Computed values

compound	system	functional	cadmium vacancy energy E_vac with the random-phase approximation (RPA) correction [eV]
CdSnP2 chalcopyrite	Va_Cd^{0}	r2SCAN with the RPA's correction	3.15